r2SCAN meta-GGA gives CdBe3S4 (P-43m) a volume per atom of 17.0 Å³/atom.